First-principles data

Mn solute at the (10-13)[1-210] STGB in hcp Ru, occupying Ru lattice sites, 4.5 solutes per nm² by r²SCAN + Landauer transport (remark: this method missed its lab check on pure metals' clean boundaries; the functionals differ widely on the added resistance; what a magnetic solute adds depends strongly on the functional; may not be converged) => specific resistance of one spin channel alone (spin up) 0.885 fΩ m², specific resistance of one spin channel alone (spin down) 1.09 fΩ m²
amorphous SiO2 of low density, one NH3 molecule, at one cell's lowest site, centred 2.32 Å from the nearest atom of the undisturbed glass, closest contact H to O 1.94 Å, at rest by r²SCAN+rVV10 (remark: the glass is a bond-switching model) => harmonic wavenumber of the guest with the glass held still (highest mode) 3540 cm-1, harmonic wavenumber of the guest with the glass held still (2nd highest mode) 3490 cm-1, harmonic wavenumber of the guest with the glass held still (3rd highest mode) 3380 cm-1, harmonic wavenumber of the guest with the glass held still (4th highest mode) 1650 cm-1, harmonic wavenumber of the guest with the glass held still (5th highest mode) 1620 cm-1, harmonic wavenumber of the guest with the glass held still (6th highest mode) 1300 cm-1
monoclinic hafnium(IV) oxide, point defect N_i, charge +2, spin 1/2, about C1 symmetry, nucleus: Hf with 7 O at 2.03 to 2.43 Å, 3.28 Å from the atom with the most spin by DFT-HSE06 (remark: the isotropic part lacks core polarization) => principal ¹⁷⁷Hf hyperfine value (smallest in size) 8.86 MHz, principal ¹⁷⁷Hf hyperfine value (middle in size) 9.00 MHz, principal ¹⁷⁷Hf hyperfine value (largest in size) 12.5 MHz
amorphous InGaZnO4, O atom (bonded to 1 In and 2 Ga; 3.98 Å from the defect) at interstitial H (charge -1; as H on metal; nearest metals Ga at 1.7 Å, Zn at 1.7 Å, Ga at 3.0 Å, In at 3.3 Å and Ga at 3.4 Å) by DFT-r2SCAN (remark: not checked against measurements; a learned potential made the glass; the structure isn't a minimum in HSE06; usually not the lowest form at this charge; without the cell's charged background, about 0.2 eV higher per unit of positive charge; with the core hole its sign may differ) => initial-state O 1s binding-energy shift (relative to its element's mean in the defect-free film) -0.07 eV, initial-state O 1s binding-energy shift (relative to the same atom without the defect) -0.32 eV
Mo2N (I41/amd), randomly placed O atoms on N sites, 3.1 per 100 lattice sites, or 9% of the N sites by DFT-PBEsol (remark: the perfect host distorts too; even the perfect host changes shape in PBEsol, so it may not keep this structure) => shortest distance from O to the nearest O 3.04 Å, shortest distance from O to the nearest N 2.70 Å, shortest distance from O to the nearest Mo 2.09 Å, shortest distance from N to the nearest N 2.76 Å, shortest distance from N to the nearest Mo 2.04 Å, shortest distance from Mo to the nearest Mo 2.62 Å
clean TiN(100), tricarbonyl(trimethylenemethane)ruthenium adsorbed on a full inhibitor layer of acetylacetone (enol) (bound by Hacac → C5H7O2* + ½ H2; 3.4 per nm²), in-plane cell area 1.78 nm² by r²SCAN+rVV10 (remark: its electronic state is in doubt) => shortest distance from the molecule's H to an inhibitor's H 2.29 Å, height of the precursor's Ru above the undisturbed layer's top heavy atom 3.6 Å, net Bader charge of the adsorbed molecule -0.02 e
amorphous oxide with a metal composition of In:Ga:Zn = 2:1:2, Zn atom (neighbours O at 1.94, 1.99 and 2.05 Å; H at 1.59 Å; nearest metal Zn at 3.02 Å; 1.59 Å from the defect) at interstitial H (charge -1; as H on metal; nearest metals Zn at 1.6 Å, Zn at 1.7 Å, Ga at 2.8 Å, Zn at 3.3 Å and Ga at 3.3 Å) by LAK ΔSCF on r²SCAN geometries (remark: not checked against measurements; a learned potential made the glass; usually not the lowest form at this charge; without the cell's charged background, about 0.2 eV higher per unit of positive charge) => core-level Zn 2p binding-energy shift (relative to its element's mean in the defect-free film) 0.12 eV
aqueous oxidation of the Si-Si bond of SiH(OSiH3)2-SiH3 (a cluster model of silicon's native oxide) by H2O2, 3 additional explicit water molecules, 1 M etchant, stepwise oxidation by LC-ωPBE-D3(BJ)/SMD//B3LYP-D4 (remark: this method missed its lab check) => Gibbs energy of the reactant complex relative to the separated reactants (25 °C) 36.9 kJ/mol, Gibbs energy of the intermediate relative to the separated reactants (adduct, 25 °C) 71.7 kJ/mol, Gibbs energy of the second transition state relative to the separated reactants (Si-O forms, Si-Si breaks, O-O breaks and H transfer, 25 °C) 128.2 kJ/mol, Gibbs energy of the product complex relative to the separated reactants (25 °C) -506.5 kJ/mol
Ti at the [001] Σ13 (320) symmetric tilt grain boundary in fcc Cu, one impurity atom per 0.69 nm² by DFT-PBEsol (remark: only its sign in r2SCAN was checked against measurements) => Rice-Wang change in the work of separation per solute atom (negative if embrittling) (solute at its most stable site on either fracture surface) 0.30 eV
Pca2_1 HfO2:(Gd,Sc) with 3.12% Gd and 3.12% Sc on the cation sublattice and 1.56% charge-compensating V_O on the O sublattice, cell and ions relaxed to zero stress, single Hf30GdScO63 SQS cell by DFT-HSE06 (remark: not checked against measurements) => lattice constant a 5.251 Å, lattice constant b 5.048 Å, lattice constant c 5.086 Å
β-gallium sesquioxide (C2/m, no. 12), point defect Li_Ga, Ga site in a shell of 4 O, mean radius 1.84 Å, charge states -1 and -2 with net moments of 1 μB and 0 μB respectively, the -2 state being metastable by DD-r²SCAN + one-dimensional multiphonon theory with HSE06 coupling (remark: depends on where the coupling is taken; such values missed their lab check badly, and real capture can be far faster) => direct multiphonon capture cross-section at 300 K (electron capture at charge -1) 6.5e-24 cm²
single Mo adatom at a close-packed step on Mo(110) with 50% Mg in the edge row, at every other site by r²SCAN+rVV10 (remark: the adatom is metastable, as it's lower once it enters or rearranges the surface; the slab's magnetism may be an artefact; the added element's arrangement is assumed) => distance to the nearest Mo atom (at the step's foot) 2.42 Å, Bader charge (at the step's foot) -0.35 e, magnitude of its Hirshfeld spin moment (at the step's foot) 0.02 μB
Ta (Im-3m), interstitial N by LAK + defect scattering theory => residual resistivity in the dilute limit 5.27 μΩ cm per at.%
tetragonal (P42/nmc) ZrO2 with Ca on 3.12% of the cation sites and Mo on 3.12% of the cation sites, stress-free, one quasi-random Zr30CaMoO64 cell by DFT-PBEsol (remark: the same calculation in r2SCAN+rVV10 missed its lab check) => energy relative to the polar Pca21 phase 5.0 meV per formula unit
amorphous In-Ga-Zn oxide (In:Ga:Zn = 2:1:3), O atom (bonded to 1 In, 1 Ga and 1 Zn; 3.01 Å from the defect) at an O vacancy holding two H (charge 0; as two H on metals; the missing O was bonded to 1 In and 2 Zn; nearest metals Zn at 2.2 Å, In at 2.2 Å, Zn at 2.4 Å, In at 2.9 Å and Zn at 3.2 Å) by HSE06 on r²SCAN geometries (remark: such values missed their lab check; a learned potential made the glass) => quadrupole coupling C_Q of ¹⁷O 5.22 MHz
elementary step AlH2(N(CH3)3)* → AlH(N(CH3)3)* + H* over the Al-terminated RuAl(100) slab by RPBE//rev-vdW-DF2 (remark: this method puts whole depositions too far uphill) => reaction energy (each species adsorbed separately) 0.51 eV
gas-phase reaction [ZnMe(OiPr)]2 → 2 ZnMe(OiPr) by a collision-limit estimate on ωB97M(2)//PBE0-D3(BJ) (remark: not checked against measurements) => log10 of an upper bound on the high-pressure rate constant in s⁻¹ (200 °C) 2.0, log10 of an upper bound on the high-pressure rate constant in s⁻¹ (300 °C) 5.0, log10 of an upper bound on the high-pressure rate constant in s⁻¹ (400 °C) 7.2
3C-carborundum (F-43m, no. 216), point defect S_C, charge state +2, free-carrier scattering neglected, defect concentration 1 × 10²⁰ cm⁻³ by PBEsol (partly with r²SCAN force constants) + T-matrix and Boltzmann transport (remark: the same calculation in r2SCAN missed its lab check on dopants that give free carriers; the defect's scattering is probably a little low; may not be converged in the phonon mesh) => lattice thermal conductivity at 300 K (free paths limited by boundaries to 20 nm) 30.5 W/(m K), lattice thermal conductivity at 300 K (free paths limited by boundaries to 100 nm) 71.7 W/(m K), lattice thermal conductivity at 300 K (free paths limited by boundaries to 1000 nm) 147 W/(m K)
hydroxylated α-Al2O3(0001), with 15.3 bridging OH per nm², surface O atom (bonded to H and 2 Al, and to S of the adsorbate; donating 2 H bonds to O; level with the adsorbate-free surface's top heavy atom) beside adsorbed atomic S, coverage 0.73 per nm² by PBEsol ΔSCF on r²SCAN+rVV10 geometries (remark: its lab check passed, but had no case like this) => core-level O 1s binding energy (from the vacuum level of the adsorbate-free surface, calibrated to one measured line) 537.38 eV, core-level O 1s binding-energy shift (relative to the substrate's own line) 3.04 eV
gas-phase dissociative ionization e⁻ + Ta(iPr)Cl4 → Ta(iPr)Cl3⁺ (rearranged) + Cl + 2 e⁻ by B2GP-PLYP-D3(BJ)//ωB97X-D3(BJ) (remark: not checked against measurements) => thermochemical threshold energy at 0 K 10.39 eV
amorphous oxide with a metal composition of In:Ga:Zn = 2:2:1, O atom (bonded to 1 Ga and 2 Zn; 2.78 Å from the defect) at interstitial H (charge +1; as a hydroxyl; nearest metals Zn at 2.4 Å, In at 2.6 Å, In at 2.7 Å, Zn at 2.8 Å and Ga at 2.9 Å) by DFT-r2SCAN (remark: not checked against measurements; a learned potential made the glass; without the cell's charged background, about 0.2 eV higher per unit of positive charge; with the core hole its sign may differ) => initial-state O 1s binding-energy shift (relative to its element's mean in the defect-free film) -0.17 eV, initial-state O 1s binding-energy shift (relative to the same atom without the defect) 0.04 eV
a-La2O3-coated a-HfO2, mean line of the regular Hf atoms inside the amorphous HfO2 in a stack by PBEsol on HSE06 geometries (remark: one small model of the interface; the frozen core made Hf's shifts 21% too large in test molecules) => standard deviation over atoms of the initial-state Hf 4f shift 0.27 eV
amorphous oxide with a metal composition of In:Ga:Zn = 1:1:2, Zn atom (neighbours O at 1.98, 1.99 and 2.01 Å; H at 1.67 Å; nearest metal Zn at 2.73 Å; 1.67 Å from the defect) at an O vacancy holding one H (charge +1; as H on metal; the missing O was bonded to 1 In, 1 Ga and 2 Zn; nearest metals Zn at 1.9 Å, Zn at 1.9 Å, In at 2.3 Å, Ga at 2.9 Å and Ga at 3.6 Å) by DFT-r2SCAN (remark: not checked against measurements; a learned potential made the glass; without the cell's charged background, about 0.2 eV higher per unit of positive charge; with the core hole its sign may differ) => initial-state Zn 1s binding-energy shift (relative to its element's mean in the defect-free film) 0.71 eV, initial-state Zn 1s binding-energy shift (relative to the same atom without the defect) 0.64 eV
Ir(111), with a quarter layer of O in fcc hollows (2×2), C atom (in C2H5; bonded to 3 H and C; one of 2 alike) of reacted GaEt3 (split into C2H5Ga (on Ir and O), C2H5 (on O) and C2H5 (on Ir)), coverage 0.98 per nm² by RPBE ΔSCF on r²SCAN+rVV10 geometries (remark: not checked against measurements; other products may be lower) => core-level C 1s binding-energy shift (relative to C bonded to 3 H and C in gaseous GaEt3, after adding the adsorbate-free surface's work function) -1.23 eV
adsorbed SiH2(CH3)2 on Ni(111) by detailed balance with unit sticking on optB88-vdW//rev-vdW-DF2 (remark: the same calculation in rev-vdW-DF2 missed its lab check on binding energies; some starts fell apart, so it may be short-lived) => log10 of the desorption rate constant in s⁻¹ (200 °C) 11.1, log10 of the desorption rate constant in s⁻¹ (300 °C) 11.7, log10 of the desorption rate constant in s⁻¹ (400 °C) 12.1
O_i point defect near the SiO2-on-Si3N4 interface, 1.9 Å from interface 1 in a-SiO2, bonded to 2 Si for q = +2 and to 2 Si for q = -2 by TASK (remark: one site in one model; one charge is only metastable; includes a wider rearrangement of the stack; the defect moves or rebonds away from this site; not converged with the cell's size; the same calculation in HSE06 missed its lab check) => transition level above valence band of amorphous Si3N4 (+2/+1) -0.30 eV
clean NiAl(110), surface Ni atom (bonded to 6 Al and 4 Ni, and to C of the adsorbate; level with the adsorbate-free surface's top heavy atom; Ni-Al 2.50 to 2.55 Å, Ni-Ni 2.81 to 2.91 Å, Ni-adsorbate C 1.75 Å) beside reacted W(CO)6 (split into C5O5W (on Al and Ni) and CO (on Ni)), at a coverage of 1.08/nm² by r²SCAN ΔSCF on r²SCAN+rVV10 geometries (remark: its lab check passed, but had no case like this; other products may be lower) => core-level Ni 2p3/2 binding energy (from the Fermi level, calibrated to one measured line) 853.73 eV, core-level Ni 2p3/2 binding-energy shift (relative to the substrate's own line) 0.86 eV, initial-state part of the Ni 2p3/2 shift (relative to the substrate's own line) 0.94 eV, final-state (screening) part of the Ni 2p3/2 shift (relative to the substrate's own line) -0.08 eV
YNi2 (Fd-3m), r2SCAN structure by HSE06 + Boltzmann transport with a constant relaxation time (remark: the same calculation in r2SCAN missed its lab check on Hall coefficients for a constant mean free path; the mean Hall coefficient's sign depends on the scattering that is assumed) => ordinary weak-field Hall coefficient at 295 K (negative if electron-like) 1.19 ×10⁻¹⁰ m³/C
hydroxylated wurtzite ZnO(0001) with 5.6 bridging OH/nm², reaction O-H* + O-GaMe2* → (O)2GaMe* + CH4 (later ligand exchange; following O-H* + GaMe3 → O-GaMe2* + CH4; the grafted Ga is bonded to one O and one OH of the surface), in-plane supercell area 1.08 nm² by RPBE//r²SCAN+rVV10 (remark: not checked against measurements; may be largely strain; the polar slab has an unscreened field) => reaction energy (to the separated products) 0.01 eV, reaction energy (to the adsorbed products, before desorption) 0.19 eV, desorption energy of the gaseous product -0.18 eV
isolated neutral F–Pb atom pair, head-on impact, CM-frame energies, lowest electronic state obtained by scalar-relativistic LDA (remark: not checked against measurements) => distance of closest approach (at 300 eV) 0.742 Å, distance of closest approach (at 1000 eV) 0.523 Å, distance of closest approach (at 3000 eV) 0.3547 Å
wurtzite gallium mononitride (P6_3mc, no. 186), point defect Ti_i, charge +1, spin 3/2, about C3v symmetry, nucleus: Ti with 6 N at 2.18 to 2.38 Å and 6 Ga at 2.34 to 2.56 Å, part of the defect and with the most spin by DD-PBE0 on HSE06 geometries (remark: not checked against measurements; the ground state is unsure) => quadrupole coupling eQVzz/h of ⁴⁷Ti 3.42 MHz
gas-phase reaction cyclo[C(CH2CH3)CH2CH2CH2CH] → cyclo[C(CH2CH3)CHCH2CHCH] + H2 by PBE0-D3(BJ) (remark: not checked against measurements) => reaction enthalpy at 298 K 114.0 kJ/mol, reaction entropy at 298 K and 1 bar 115 J/(mol K)